Simulation summary

OFR2 predicts that MoTiSn₂Se₈ (space group C2/m) (remark: doubtful: it includes the strain energy of another functional's geometry) has a formation energy of -0.56 eV/atom. r2SCAN+rVV10 gives La₄SnPbO₁₀ (space group P2/m) a calculated band gap of 1.71 eV. HSE predicts that RbGaBiH (space group P3m1) has a mean electron effective mass of 0.02 m_e. PET-OMAD-S (machine-learned potential) gives La₂AsPO₈ (space group I4̄) (uniaxial strain ∥ [100]: -1%) (remark: doubtful: the cells may differ in a second way, such as a distortion that only some of them made, so their differences needn't come from the stated change) a volume of 13.2 Å³/atom.